Computed values

UWO4F4, sheet; r2SCAN meta-GGA (remark: doubtful: the cell and its end members may not have kept one structure); mixing enthalpy ΔH_mix with respect to UO₂F₂ and WO₂F₂ in the same 2D structure 7.978 meV/atom